Simulation summary

[rev-vdW-DF2] Al₂O₃(0001) (α phase, clean surface), ordered monolayer of the phosphonic acid C6H7O3P (R-PO(OH)2 → RPO3H* + H*, R = phenyl, H* on a surface anion), grafting density 3.41 molecules/nm², 2 per simulation cell (remark: protons moved, so the layer isn't quite the equation's product; includes a rearrangement of the surface): average number of molecule–surface bonds = 2 per molecule, average length of the bonds between the molecule's oxygen and surface aluminum = 1.80 Å
[r²SCAN+rVV10] single Cs atom on freestanding 1H-MoSe₂ monolayer with one Se vacancy in the top Se layer, landing site for approach from below: Bader partial charge of cesium = 0.89 e, m_Hirshfeld(Cs) = 0.00 Bohr magnetons, total magnetization = 1 Bohr magnetons, nearest-neighbor Cs–Se distance = 3.49 Å
[DD-PBE0 on HSE06 geometries] diamond cubic Si (Fd-3m), In on Si's site next to Sn on Si's site, charge 0, spin 1/2, about C3v symmetry, nucleus: Si with 4 Si at 2.34 to 2.36 Å, 6.14 Å from the atom with the most spin, mean of 3 alike: spin-up minus spin-down electron count in the atom's Voronoi cell = 0.026 electrons
[HSE06 (relaxed in HSE06)] an interstitial O2 molecule in amorphous InGaZnO4 (cooled at 270 K/ps), at a site beside a void where it rests at charge 0 as a triplet O2 molecule, with O bonded to no metal, and O bonded to In at 2.52 Å, Fermi level at the conduction band minimum, against O2 gas (remark: a learned potential made the glass; not checked against measurements, and a related check on crystals missed; without dispersion; one site in one model): formation energy of the defect in the 0 charge state = 0.91 eV, formation energy of the defect in the -1 charge state = 0.20 eV, formation energy of the defect in the -2 charge state = -0.01 eV
[RPBE on rescaled r²SCAN geometries] tungsten (Im-3m), Pᵢ center, in equilibrium with PH₃ and H₂ at 1 bar each, compound phases excluded (remark: not checked against measurements): log10 of the equilibrium concentration of dissolved P in atoms per host atom at 100 °C = -74.2, log10 of the equilibrium concentration of dissolved P in atoms per host atom at 400 °C = -40.8, log10 of the equilibrium concentration of dissolved P in atoms per host atom at 800 °C = -25.2
[PBE0-D3(BJ) on r²SCAN+rVV10 geometries] non-crystalline Hf₂Si₂O₅N₂, reaction Hf-N + NH3 → Hf-NH2 + H-N of one molecule with one Hf-N bond, min. found across such bonds (remark: barely checked against measurements; a learned potential made the glass; probably about 0.2 eV too low, to judge by coupled cluster on molecules; the search is unsure in glasses with a metal; the attacked bond doesn't fully break; a higher saddle may lie on the way): energy of the transition state with respect to the separated reactants (free molecule and glass) = -0.28 eV
[rev-vdW-DF2] N₂ on Ru(0001) precovered with 1.3 ethylbenzene molecules per nm², 1.59 nm² cell, PhEt: ethylbenzene (remark: this method missed its lab check on clean surfaces; the clean surface's cell may differ in width): ΔΔE_ads vs. clean surface (positive = weaker binding) = 0.01 eV
[RPBE ΔSCF on r²SCAN+rVV10 geometries] bare CoSi2(111), ending in a Si-Co-Si trilayer, C atom (bonded to 3 H and C; C-C 1.54 Å) of intact adsorbed AlEt3, coverage 0.91 per nm² (remark: not checked against measurements; at best metastable, as a reacted form is lower): core-level C 1s binding-energy shift (relative to C bonded to 3 H and C in gaseous AlEt3, after adding the adsorbate-free surface's work function) = -1.02 eV
[r²SCAN+rVV10] hydroxylated (0001) surface of wurtzite-type ZnO, bearing 5.6 bridging OH groups per square nanometre, reaction O-H* + ZrCp(NMe2)3 → O-Zr(C5H5)(NMe2)2* + HNMe2 (first ligand exchange), slab model with a 1.08 nm² lateral cell (remark: not checked against measurements; the polar slab has an unscreened field): adsorption energy before reaction (negative if bound) = -2.37 eV, reaction energy ΔE, separated reactants → separated products, at the most favorable site found = -3.23 eV
[transition-state theory on r²SCAN+rVV10] bare Mo(110), reaction benzaldehyde → C7H5O* + H* (by C-H scission), 1.12 nm² cell, gas at 10 Pa (remark: this method missed its lab check on sticking probabilities; assumes that the H is carried off): log10 of the net rate per site in s⁻¹ at 150 °C, for this reaction in the absence of competing ones = 4.4, log10 of the net rate per site in s⁻¹ at 250 °C, for this reaction in the absence of competing ones = 4.3, log10 of the net rate per site in s⁻¹ at 350 °C, for this reaction in the absence of competing ones = 4.3, log10 of the net rate per site in s⁻¹ at 450 °C, for this reaction in the absence of competing ones = 4.3
[DFT-LDA] polar Pca2₁ phase of Hf₀.₅Zr₀.₅O₂ with 6.25 cat.% Ge, (111)-oriented film at 0% biaxial strain, single Hf₁₅Zr₁₅Ge₂O₆₄ special quasirandom structure (remark: not checked against measurements): a = 5.221 Å, b lattice parameter = 4.968 Å, lattice parameter c = 4.996 Å
[DFT (PBEsol)] wz-Al₀.₈₃Sc₀.₁₇N with a cation-site La concentration of 8.33%, 0 GPa, one Al₃₆Sc₈La₄N₄₈ quasirandom supercell, spatially uniform +P to −P switching through P6_3/mmc (remark: not checked against measurements): activation barrier for ferroelectric switching = 162.9 meV per formula unit, energy offset of the reversed-polarization state from the starting state, without dopant migration = 5.9 meV per formula unit, spontaneous polarisation along c, taken as half the switched charge = 114.8 μC/cm2
[transition-state theory on r²SCAN-D4//PBE0-D3(BJ)] gas-phase reaction SeF2 + H2O → SeF(OH) + HF (remark: not checked against measurements; the barrier from the reactants' complex may be much higher): log10 of the rate per molecule in s⁻¹ at a co-reactant partial pressure of 100 Pa and 200 °C = -6.8, log10 of the rate per molecule in s⁻¹ at a co-reactant partial pressure of 100 Pa and 300 °C = -5.1, log10 of the rate per molecule in s⁻¹ at a co-reactant partial pressure of 100 Pa and 400 °C = -4.0
[harmonic transition-state theory on RPBE//rev-vdW-DF2] Cl–H bond cleavage in adsorbed HCl, leaving Cl* and H*, on Mo₃Si(110) with Si termination (remark: the saddle is mainly another motion than the bond's breaking): log10 kb (s⁻¹ per site, unit coverages) at 300 °C = 8.0, log10 of the reaction probability per gas-surface collision at 300 °C = -2.5
[r²SCAN ΔSCF] quartz (silicon dioxide) (P3₂21), (As_Si + V_Si) complex, charge -3, atom: As with 4 O at 1.61 to 1.75 Å, part of the defect (remark: such values missed their lab check; an unsure alignment): As 3d XPS chemical shift vs. As on the Si site (q = +1) = -4.30 eV, As 3d BE shift due to initial-state effects, relative to the As-on-Si defect at q = +1 = -4.30 eV
[r2SCAN meta-GGA] C54 TiSi2 (Fddd), Nb migration by the vacancy mechanism, path: the lowest for long-range travel, on Ti's site, paired with a vacancy of Ti (remark: a rival form or path lies close; not checked against measurements): lowest principal value of the migration dipole tensor, P_saddle − ⟨P_ground⟩ with the ground state averaged over its orientations (positive when it dilates the lattice) = 0.1 eV, ΔP2 (ΔP1 ≤ ΔP2 ≤ ΔP3), principal values of the saddle-point elastic dipole minus the orientation-averaged ground-state dipole, positive = expansive = 9.8 eV, largest principal value of the saddle-point elastic dipole tensor relative to the orientationally averaged ground-state dipole tensor (positive for lattice expansion) = 16.7 eV
[binary-encounter-Bethe (BEB) theory on Hartree-Fock orbitals with an ωB97M-V threshold] gaseous MoO2Et, name: ethyldioxomolybdenum (remark: not checked against measurements; Hartree-Fock's electronic state may differ from DFT's): total ionisation cross section σ_ion for 10 eV electrons = 0.115 Å², total ionisation cross section σ_ion for 12 eV electrons = 0.350 Å², total ionisation cross section σ_ion for 15 eV electrons = 1.15 Å², total ionisation cross section σ_ion for 20 eV electrons = 3.45 Å², total ionisation cross section σ_ion for 30 eV electrons = 7.18 Å², total ionisation cross section σ_ion for 50 eV electrons = 10.6 Å²
[DFT (PBEsol)] perovskite KTaO3, (001) film at -2% biaxial strain, space group P4mm, pseudocubic axes a ≤ b (remark: not checked against measurements; the cell is polar, so this may be a frozen ferroelectric's response; the soft mode is very sensitive to the pseudopotentials): ionic polarisation (point-charge model, formal valences) = 19.5 μC/cm2
[B3LYP-D4/C-PCM with no outer waters] [Ir(NH₃)₄(H₂O)₂]³⁺ dissolved in water, octahedral, S = 0: shortest bond length from Ir to ammonia = 2.062 Å, longest bond length from Ir to ammonia = 2.099 Å, distance between iridium and the coordinated water oxygen = 2.122 Å
[r²SCAN+rVV10] native oxide of molybdenum, modeled as amorphous MoO₃ with 4.1 OH per nm², reaction O-H* + Hf(MeCp)2Me(OMe) → O-Hf(MeCp)2Me* + MeOH (Hf(MeCp)2Me(OMe) = methoxo(methyl)bis(methylcyclopentadienyl)hafnium), 1.46 nm² of surface per supercell (remark: this method missed its lab check on barriers; a lower, reacted state exists; an electron probably moves on adsorption; from a constrained structure, not a true saddle; one patch of a glass that a learned potential made): reaction barrier from the adsorbed state = 0.13 eV
[r²SCAN-D4//PBE0-D3(BJ)] gas-phase reaction ScBr3 → ScBr2 + Br (remark: not checked against measurements): molar reaction enthalpy at 298 K = 435.8 kJ mol⁻¹
[HSE06 on r²SCAN geometries] amorphous indium gallium zinc oxide with an atomic ratio of In:Ga:Zn = 4:2:3, O atom (neighbours Ga at 1.81 Å (which has 4 O), Ga at 1.85 Å (4 O), Zn at 2.13 Å (4 O), In at 2.35 Å (6 O); 3.1 Å from the defect) at an O vacancy (charge +2; the missing O was bonded to 1 In, 1 Ga and 2 Zn; nearest metals Zn at 2.3 Å, Zn at 2.3 Å, Ga at 2.9 Å, Ga at 3.2 Å and In at 3.7 Å) (remark: such values missed their lab check; a learned potential made the glass; includes a lasting rearrangement of the glass): nuclear quadrupole coupling constant C_Q of ¹⁷O = -3.56 MHz, quadrupole asymmetry parameter η = 0.14
[ωB97M-V without VV10//ωB97X-D3(BJ)] gaseous W(CO)5(NH3), name: amminepentacarbonyltungsten (remark: not checked against measurements): orientationally averaged static electronic polarizability = 21.2 Å^3
[r²SCAN-D4//ωB97X-D3(BJ)] the gas-phase reaction Hf(CH3)2Cp2 + C6H5OH → Hf(OC6H5)(CH3)Cp2 + CH4, second reactant: a molecular model of a phenolic hydroxyl; surface modeled: an oxidised carbon mask, or a resist (remark: not checked against measurements): 298 K activation enthalpy for the singlet channel measured from the separated-reactant asymptote = 14.3 kJ mol⁻¹
[LDA on r²SCAN+rVV10 geometries] tetragonal PbTiO₃(001) thin film (space group P4mm) with vanadium (001) top and bottom electrodes shorted together, tFE = 17 cation layers, TiO₂-terminated, BCC V strained to the ferroelectric's lattice, sharp interfaces, single domain (remark: the same calculation in r2SCAN+rVV10 missed its lab check; the electrode is strained by up to 7.9%; sensitive to the k-mesh; carriers spilled into the film in r2SCAN+rVV10, so barriers and fields reflect a pinned band edge, not the interface; includes any change in the interface's bonding): change in electron Schottky barrier height on polarization reversal (P away from minus toward the electrode) = 0.31 eV
[scalar-relativistic ωB97M-V] free pair of neutral boron and tellurium atoms, lowest-energy state found, with respect to the isolated atoms (remark: not checked against measurements): interaction energy ΔE_int at 1.6 Å = -1.014 eV, interaction energy ΔE_int at 1.8 Å = -3.325 eV
[r²SCAN+rVV10] wurtzite AlN with Mg on 16.7% of the cation sites and Ta on 8.33% of the cation sites, (0001) film at +1% biaxial strain, one quasi-random Al36Mg8Ta4N48 cell, uniform polarization reversal through the layered hexagonal structure (remark: this method missed its lab check; real films switch at far lower fields): intrinsic coercive field from the maximum slope of the switching path, forward = 25.1 MV/cm, ideal coercive field from the steepest point of the switching energy profile, backward = 23.5 MV/cm
[DD-PBE0 on HSE06 geometries] beta-Si3N4 (P63/m), Pt on Si's site, charge -3, spin 1/2, about C1 symmetry, nucleus: N with 3 Si at 1.72 to 1.77 Å, 3.13 Å from the atom with the most spin: ¹⁴N isotropic hyperfine coupling constant = 7.30 MHz, ¹⁴N anisotropic hyperfine constant b (A∥ = a + 2b) = 1.58 MHz, ¹⁴N NQCC = -2.27 MHz, spin-up minus spin-down electron count in the atom's Voronoi cell = 0.038 electrons
[r²SCAN with a full core hole] amorphous indium gallium zinc oxide with an atomic ratio of In:Ga:Zn = 1:3:2, O atom (neighbours Ga at 1.82 Å (which has 4 O), Zn at 1.94 Å (4 O), Zn at 1.98 Å (4 O); 2.89 Å from the defect) at an O vacancy (charge +2; the missing O was bonded to 3 Ga; nearest metals Ga at 2.3 Å, Ga at 2.6 Å, Ga at 2.8 Å, Ga at 2.8 Å and Zn at 2.9 Å), 1 eV line broadening, absolute energy scale set by the measured peak of ZnO (remark: such values missed their lab check; a learned potential made the glass): leading-edge position of the O K-edge XAS at σ_abs = 0.25 Mb = 532.21 eV, centroid energy of the O K-edge absorption spectrum between 528 and 548 eV = 538.54 eV, E_peak (O K-edge XAS, peak 1 of 2) = 534.6 eV, energy of the 2nd of 2 maxima in the oxygen K-edge X-ray absorption spectrum = 545.1 eV
[r²SCAN+rVV10] Pca2_1 HfO₂ (101) slab in vacuum (6 cation layers), polar c axis, F⁻ adsorption on the positive face and F-for-O substitution on the negative face, 1 of each per 36 Å² surface cell (remark: not checked against measurements): interlayer relaxation between cation layers 1 and 2 relative to the bulk (numbered from the positive polar surface) = -10.0 %, interlayer relaxation between cation layers 2 and 3 relative to the bulk (numbered from the positive polar surface) = 4.3 %, interlayer relaxation between cation layers 3 and 4 relative to the bulk (numbered from the positive polar surface) = -4.4 %, interlayer relaxation between cation layers 4 and 5 relative to the bulk (numbered from the positive polar surface) = 7.5 %, interlayer relaxation between cation layers 5 and 6 relative to the bulk (numbered from the positive polar surface) = -10.4 %
[r2SCAN meta-GGA] wz-Al₀.₇₅Sc₀.₂₅N with a cation-site Ga concentration of 8.33%, (0001)-oriented film at 0% biaxial strain, single Al₃₂Sc₁₂Ga₄N₄₈ special quasirandom structure (remark: not checked against measurements): ε⊥(0) relative to c at fixed strain = 9.23, static dielectric constant parallel to c at constant strain, ε∥^S = 11.99
[B2GP-PLYP-D3(BJ)//ωB97X-D3(BJ)] gas-phase dissociative electron attachment e⁻ + SiH(OMe)3 → SiH(OMe)2 + OCH3⁻ (remark: not checked against measurements): 0 K thermochemical threshold energy = 3.69 eV